a free-standing HfO2 slab (parent phase: monoclinic P21/c, orientation: (-111), cation layers: 6) (clean surfaces, 2 In substituting for Hf and 1 O vacancy per 44 Å² cell, dopants in the subsurface (second) cation layer) was studied in r2SCAN+rVV10 (remark: not checked against measurements; includes a move of the O vacancy to the surface), where its shortest distance from In to O vacancy equals 4.70 Å and its mean change in the bond vectors far from the dopants equals 0.05 Å.